At the PET-OMat-S (machine-learned potential) level, zinc-blende CdSe (space group F-43m) shows a mean lattice thermal conductivity at 300 K of 10.37 W/(m K) and a mean lattice thermal conductivity at 300 K with a single isotope of each element of 10.68 W/(m K). Experiment gives CdSe (P63mc) a thermal conductivity of 9 W/(m K) (300 K, approximate).
At the PET-OMat-S (machine-learned potential) level, wurtzite AlN (space group P63mc) (biaxial ε∥ = -1%, (0001) plane) shows a mean lattice thermal conductivity at 300 K of 300.0 W/(m K), a lattice thermal conductivity across the c axis at 300 K of 308.9 W/(m K), a lattice thermal conductivity along the c axis at 300 K of 282.1 W/(m K) and a mean lattice thermal conductivity at 300 K with a single isotope of each element of 300.4 W/(m K). As measured, unstrained AlN (P63mc) has a thermal conductivity of 170 W/(m K) (packaging material). As measured, unstrained AlN (wurtzite, P63mc) has a thermal conductivity of 2.5 W/(cm K) (single crystal, 300 K).
According to PET-OMat-S (machine-learned potential), wurtzite MgSe (space group P63mc) (at 3 GPa) has a mean lattice thermal conductivity at 300 K of 13.57 W/(m K), a lattice thermal conductivity across the c axis at 300 K of 12.85 W/(m K), a lattice thermal conductivity along the c axis at 300 K of 15.02 W/(m K) and a mean lattice thermal conductivity at 300 K with a single isotope of each element of 14.37 W/(m K).
According to PET-MAD-S 1.6+D3(BJ) (machine-learned potential), zinc-blende ZnO (P = 8 GPa) has a mean lattice thermal conductivity at 300 K of 55.10 W/(m K) and a mean lattice thermal conductivity at 300 K with a single isotope of each element of 63.03 W/(m K). Experimentally, ZnO (P63mc) at ambient pressure has a thermal conductivity of 60 W/(m K).